DFT results

orthorhombic CoPt2Ni [Pmmm] / EAM (force field) / bulk modulus: 224 GPa
aluminium nitride (AlN), (10-10) slab, d_slab = 10.7 Å / HSE06@PBE / calculated band gap: 3.97 eV [experiment: bulk AlN (2H, P63mc): band gap = 6.2 eV (300 K)]
rhombohedral Co3NiPd4 [R-3m] / GGA-PBEsol / density: 10.78 g/cm³ / mean distance to the nearest neighbour: 2.598 Å / lattice constant a: 5.290 Å / lattice constant c: 12.61 Å / mean distance from Co to its 12 nearest neighbours: 2.622 Å / mean distance from Ni to its 12 nearest neighbours: 2.622 Å
rhombohedral InGaO3 [R-3], Cd at the Ga position, 1-in-8 replacement / GGA-PBE / calculated widest gap near the Fermi level: 1.039 eV / calculated gap between filled and empty levels: 0.000 eV [experiment: undoped InGaO3 (β-Ga2O3 type, C2/m): band gap = 3.3 eV (approximate)]
monoclinic ordered Sc0.8Al0.2N [C2/m] / GGA-PBEsol / calculated gap between filled and empty levels: 0.098 eV
trigonal PbSbAsO6 (11-20) [P312], d_slab = 10.4 Å / GGA-PBE / electron affinity: 4.75 eV
Cd3Zn2S5 [Cm] / GGA-PBE / calculated band gap: 1.29 eV
trigonal TiMoN2 (10-10) [P-3m1], d_slab = 4.9 Å / GGA-PBEsol / mean distance to the nearest neighbour: 2.033 Å / distance between the film's outermost nuclei: 3.650 Å / shortest distance between two atoms: 1.956 Å